Computed values

FeCoSb4 (space group P2/m), neutral Fe-on-Sb antisite (next to 2 Co and 1 Fe), 24-atom cell, from the pure elements / MACE-MPA-0 (machine-learned potential) / ΔE_f 2.46 eV
AuSn3Te4 (space group R3m), neutral C interstitial, 32-atom cell, from the pure elements / PBEsol / ΔE_f 3.85 eV
NbMn8Ru3 (space group P3m1), neutral Ru-on-Mn antisite (site 2 of 4), 36-atom cell, μ_i = μ_i(pure element) / r2SCAN+rVV10 (remark: doubtful: the reference from which the result counts may be unsound) / ΔE_f 0.25 eV
ScZrSi (space group P4/nmm), neutral Sc-on-Zr antisite, 24-atom cell, μ_i = μ_i(pure element) / r2SCAN / ΔE_f 0.02 eV
CoNi2Cu5 (space group Pm), neutral Ni-on-Cu antisite (next to 11 Cu and 1 Ni), 32-atom cell, μ_i = μ_i(pure element) / PBEsol / ΔE_f 0.07 eV
Pd6NiCu (space group C2/m), neutral Pd-on-Cu antisite, 32-atom cell, μ_i = μ_i(pure element) / PBEsol / ΔE_f 0.20 eV
Sr5IrSnN2 (space group P4/mmm), neutral Ir-on-Sn antisite, 36-atom cell, μ_i = μ_i(pure element) / r2SCAN (remark: not the ground state; doubtful) / ΔE_f 3.27 eV
In2Al4N3P3 (space group P1), neutral In-on-Al antisite (site 1 of 4), 24-atom cell, μ_i = μ_i(pure element) / PBEsol / ΔE_f 2.11 eV
SrCu2Al3 (space group Cmcm), neutral Cu vacancy, 24-atom cell, μ_i = μ_i(pure element) / r2SCAN+D3(BJ)-ATM+SOC (remark: doubtful: it includes the strain energy of another functional's geometry) / ΔE_f 1.62 eV
Ba2AuSi (space group R3m), neutral Si-on-Au antisite, 28-atom cell, μ_i = μ_i(pure element) / PBEsol / ΔE_f 0.53 eV
ScPdSn (space group P-62c), neutral Sn vacancy, 36-atom cell, from the pure elements / PET-MAD-S 1.6 (machine-learned potential) / ΔE_f 2.26 eV
Mg2ScPd3 (space group P4/mmm), neutral Mg vacancy, 48-atom cell, μ_i = μ_i(pure element) / r2SCAN+D3(BJ) / ΔE_f 2.33 eV
Sr2Pt4NiGe3 (space group P-4m2), neutral Sr self-interstitial, 30-atom cell, μ_i = μ_i(pure element) / BEEF-vdW (remark: doubtful: it includes the strain energy of another functional's geometry) / ΔE_f 2.49 eV
Li2AgBiCl6 (space group R3), neutral Bi-on-Li antisite (site 2 of 2), 30-atom cell, μ_i = μ_i(pure element) / r2SCAN / ΔE_f 3.81 eV
LaPtInGa2 (space group P4/nmm), neutral Pt-on-La antisite, 30-atom cell, μ_i = μ_i(pure element) / PBEsol / ΔE_f 3.98 eV
Nb2MoCrN4 (space group C2/m), neutral N self-interstitial, 32-atom cell, μ_i = μ_i(pure element) / BEEF-vdW (remark: doubtful: it includes the strain energy of another functional's geometry) / ΔE_f 3.10 eV
Mo4Cr3 (space group P6/mmm), neutral Mo vacancy (15-fold site), chromium-rich, 28 atoms/cell / HSE06 (remark: doubtful: it includes the strain energy of another functional's geometry) / ΔE_f 5.06 eV
ScGe3 (space group Cmcm), neutral Sc vacancy, germanium-rich, 32 atoms/cell / r2SCAN+SOC (remark: doubtful: it includes the strain energy of another functional's geometry) / ΔE_f 2.11 eV
Ca2Ir3ZnGa4 (space group P-4m2), neutral Ir-on-Ca antisite, 30-atom cell, from the pure elements / PET-OMat-S (machine-learned potential) / ΔE_f 3.35 eV
Sr4RuFeO8 (space group Cmmm), neutral O self-interstitial, 28-atom cell, μ_i = μ_i(pure element) / PBEsol (remark: doubtful) / ΔE_f 0.56 eV
Zr2N2Te (space group P-3m1), neutral N vacancy, 30-atom cell, μ_i = μ_i(pure element) / SCAN+rVV10 (remark: doubtful: it includes the strain energy of another functional's geometry) / ΔE_f 3.46 eV
LiScTi2O6 (space group R3), neutral Sc-on-Li antisite, 40-atom cell, μ_i = μ_i(pure element) / r2SCAN+D3(BJ) (remark: doubtful: it includes the strain energy of another functional's geometry) / ΔE_f -1.78 eV
Ge11Si (space group P-4m2), neutral Si vacancy, 48-atom cell, Ge-rich / SOGGA (remark: doubtful: it includes the strain energy of another functional's geometry) / ΔE_f 2.47 eV
ordered In0.8Ga0.2P (space group I-4), neutral P-on-In antisite, 30-atom cell, μ_i = μ_i(pure element) / SevenNet-l3i5 (machine-learned potential) / ΔE_f 1.49 eV